Computed values

[r²SCAN] SnHf3O8 in P2: volumetric mass density = 8.971 g cm⁻³, nearest-neighbor distance averaged over all atoms = 2.030 Å, unit-cell edge length a = 4.862 Å, b-axis length = 5.719 Å, cell parameter along the c axis = 5.208 Å, interaxial angle β in the conventional cell = 90.42 deg
[PBE+D3(BJ)] Al4TeSSe2 in P3m1: volumetric mass density = 3.517 g cm⁻³, nearest-neighbor distance averaged over all atoms = 2.473 Å, unit-cell edge length a = 3.771 Å, cell parameter along the c axis = 16.31 Å, average distance between Te and its 3 nearest neighbours = 2.604 Å, average distance between S and its 3 nearest neighbours = 2.380 Å
[GGA-PBE] Ge5C3 in P-43m: volumetric mass density = 5.575 g cm⁻³, nearest-neighbor distance averaged over all atoms = 2.107 Å, unit-cell edge length a = 4.917 Å, average distance between C and its 4 nearest neighbours = 2.080 Å
[GGA-PBEsol] ScInAlGaO6 in R3: volumetric mass density = 5.512 g cm⁻³, nearest-neighbor distance averaged over all atoms = 1.967 Å, unit-cell edge length a = 5.173 Å, cell parameter along the c axis = 13.74 Å, average distance between Ga and its 6 nearest neighbours = 2.032 Å, average distance between Al and its 6 nearest neighbours = 1.947 Å
[r²SCAN] Pb2Si4C3Ge3 in Cm: volumetric mass density = 5.763 g cm⁻³, nearest-neighbor distance averaged over all atoms = 2.046 Å, unit-cell edge length a = 23.24 Å, b-axis length = 3.202 Å, cell parameter along the c axis = 6.059 Å, interaxial angle β in the conventional cell = 93.82 deg
[GGA-PBE] Ba2RuSnO6 in Fm-3m: volumetric mass density = 6.964 g cm⁻³, nearest-neighbor distance averaged over all atoms = 2.217 Å, unit-cell edge length a = 8.258 Å, average distance between Ba and its 8 nearest neighbours = 2.920 Å
[GGA-PBEsol] SnC3Si12 in P3m1: volumetric mass density = 3.053 g cm⁻³, nearest-neighbor distance averaged over all atoms = 2.098 Å, unit-cell edge length a = 7.189 Å, cell parameter along the c axis = 5.977 Å, average distance between Sn and its 4 nearest neighbours = 2.512 Å, average distance between C and its 4 nearest neighbours = 2.024 Å
[GGA-PBE] MgZn3O4 in P-43m: volumetric mass density = 4.789 g cm⁻³, nearest-neighbor distance averaged over all atoms = 1.992 Å, unit-cell edge length a = 4.620 Å, average distance between Zn and its 4 nearest neighbours = 2.007 Å, average distance between Mg and its 4 nearest neighbours = 1.983 Å
[GGA-PBEsol] Al2In3GaN6 in Cm: volumetric mass density = 5.917 g cm⁻³, nearest-neighbor distance averaged over all atoms = 1.967 Å, unit-cell edge length a = 5.774 Å, b-axis length = 9.981 Å, cell parameter along the c axis = 5.378 Å, interaxial angle β in the conventional cell = 90.06 deg
[GGA-PBE] Cs2Sn2Cl3Br3 in Amm2: volumetric mass density = 3.689 g cm⁻³, nearest-neighbor distance averaged over all atoms = 2.963 Å, unit-cell edge length a = 5.986 Å, b-axis length = 11.36 Å, cell parameter along the c axis = 11.24 Å, average distance between Sn and its 6 nearest neighbours = 2.931 Å
[GGA-PBEsol] L12 Pd3Pt in Pm-3m: volumetric mass density = 14.57 g cm⁻³, nearest-neighbor distance averaged over all atoms = 2.747 Å, average distance between Pt and its 12 nearest neighbours = 2.747 Å, average distance between Pd and its 12 nearest neighbours = 2.747 Å
[GGA-PBEsol] LaTi2BiO6 in Pmm2: volumetric mass density = 6.524 g cm⁻³, nearest-neighbor distance averaged over all atoms = 1.981 Å, unit-cell edge length a = 3.512 Å, b-axis length = 7.585 Å, cell parameter along the c axis = 5.155 Å, average distance between Ti and its 5 nearest neighbours = 1.935 Å
[GGA-PBEsol] Na2SbPN4 in I-4: volumetric mass density = 4.057 g cm⁻³, nearest-neighbor distance averaged over all atoms = 1.892 Å, unit-cell edge length a = 5.281 Å, cell parameter along the c axis = 7.476 Å, average distance between P and its 4 nearest neighbours = 1.658 Å
[GGA-PBEsol] TaWN2 in P-6: volumetric mass density = 14.75 g cm⁻³, nearest-neighbor distance averaged over all atoms = 2.055 Å, unit-cell edge length a = 5.153 Å, cell parameter along the c axis = 5.769 Å, average distance between W and its 3 nearest neighbours = 2.051 Å
[GGA-PBEsol] Pd6Si2Ge in P-6: volumetric mass density = 9.999 g cm⁻³, nearest-neighbor distance averaged over all atoms = 2.473 Å, unit-cell edge length a = 6.550 Å, cell parameter along the c axis = 3.430 Å, average distance between Si and its 9 nearest neighbours = 2.501 Å, average distance between Ge and its 9 nearest neighbours = 2.640 Å
[GGA-PBEsol] Cr6Cu2CN in Fm-3m: volumetric mass density = 7.276 g cm⁻³, nearest-neighbor distance averaged over all atoms = 2.029 Å, unit-cell edge length a = 7.516 Å, average distance between N and its 6 nearest neighbours = 1.870 Å, average distance between C and its 6 nearest neighbours = 1.888 Å
[GGA-PBE] Al2GaNb3N8 in Pm: volumetric mass density = 4.367 g cm⁻³, nearest-neighbor distance averaged over all atoms = 1.913 Å, unit-cell edge length a = 8.134 Å, b-axis length = 3.311 Å, cell parameter along the c axis = 8.205 Å, interaxial angle β in the conventional cell = 117.7 deg
[r²SCAN] BaPbCaWO6 in I-4: volumetric mass density = 7.631 g cm⁻³, nearest-neighbor distance averaged over all atoms = 2.115 Å, unit-cell edge length a = 5.852 Å, cell parameter along the c axis = 8.444 Å, average distance between Ba and its 12 nearest neighbours = 2.966 Å, average distance between Pb and its 12 nearest neighbours = 2.958 Å
[GGA-PBEsol] BaSr4Ta2Nb2O15 in P3m1: volumetric mass density = 6.601 g cm⁻³, nearest-neighbor distance averaged over all atoms = 2.057 Å, unit-cell edge length a = 5.664 Å, cell parameter along the c axis = 11.55 Å, average distance between Ba and its 12 nearest neighbours = 2.896 Å, average distance between Sr and its 12 nearest neighbours = 2.832 Å
[GGA-PBE] MgSnO3 in C2/m: volumetric mass density = 5.160 g cm⁻³, nearest-neighbor distance averaged over all atoms = 2.023 Å, unit-cell edge length a = 11.57 Å, b-axis length = 3.220 Å, cell parameter along the c axis = 6.922 Å, interaxial angle β in the conventional cell = 107.6 deg
[GGA-PBE] Hf6ZrTiC2N6 in Pm: volumetric mass density = 11.60 g cm⁻³, nearest-neighbor distance averaged over all atoms = 2.254 Å, unit-cell edge length a = 5.586 Å, b-axis length = 3.222 Å, cell parameter along the c axis = 10.65 Å, interaxial angle β in the conventional cell = 100.1 deg
[GGA-PBEsol] Cs8N2BrCl in F-43m: volumetric mass density = 2.613 g cm⁻³, nearest-neighbor distance averaged over all atoms = 2.887 Å, unit-cell edge length a = 14.53 Å, average distance between Br and its 4 nearest neighbours = 3.553 Å, average distance between Cl and its 4 nearest neighbours = 3.513 Å
[PBE+D3(BJ)] Sn2Te3Se in Cm: volumetric mass density = 6.752 g cm⁻³, nearest-neighbor distance averaged over all atoms = 2.900 Å, unit-cell edge length a = 13.27 Å, b-axis length = 4.177 Å, cell parameter along the c axis = 7.272 Å, interaxial angle β in the conventional cell = 121.4 deg
[GGA-PBE] In2Ga2As3P in Pm: volumetric mass density = 5.028 g cm⁻³, nearest-neighbor distance averaged over all atoms = 2.492 Å, unit-cell edge length a = 6.852 Å, b-axis length = 4.163 Å, cell parameter along the c axis = 7.234 Å, interaxial angle β in the conventional cell = 90.10 deg